[SevenNet-0 (machine-learned potential)] Pb2Sb2O7 in C2/m: bulk modulus = 69 GPa
[DFT (PBEsol)] VCo2 in Immm: bulk modulus = 242 GPa
[PET-OMAD-S+D3(BJ) (machine-learned potential)] BaSrCdAs2 in Cmc21: bulk modulus = 44 GPa
[HSE06 hybrid DFT] CaNi3ZnAl in P2/m: bulk modulus = 104 GPa